Compound	System	Functional	Remark	Thermodynamically stable charge state at EF = E_VBM of monoclinic ZrO2 [e]	Stable charge state at EF = E_CBM of monoclinic ZrO2 [e]
an O vacancy near the interface of monoclinic ZrO2(001) on amorphous SiO2	3.5 Å into the monoclinic ZrO2 from interface 2, at a site bonded to 3 Zr	TASK	one site in one model; shallow levels aren't counted; the defect moves or rebonds away from this site; a nearby site is lower; a lower state of another sort isn't counted	2	0.00